Computed values

4H-SiC [P63mc], H on C's site, 4H polytype, quasi-cubic (k) C site, charge -1, H relaxed off the site, no free-carrier scattering, 1e20 defects/cm³, 300 K, relaxation-time approximation by r²SCAN + T-matrix and Boltzmann transport (remark: this method missed its lab check on dopants that give free carriers; the defect's scattering is probably a little low; rough, as a distortion around the defect is nearly unstable) → phonon frequency (below which 50% of the heat is carried) 5.2 THz, phonon mean free path (below which 50% of the heat is carried) 74 nm
cubic In2O3, Na interstitial defect (Na_i), charge state +1, free-carrier scattering neglected, defect concentration 1 × 10²⁰ cm⁻³, T = 300 K, RTA by r²SCAN + T-matrix and Boltzmann transport (remark: this method missed its lab check on dopants that give free carriers; the defect's scattering is probably a little low) → phonon frequency (below which 50% of the heat is carried) 1.5 THz, phonon mean free path (below which 50% of the heat is carried) 130 nm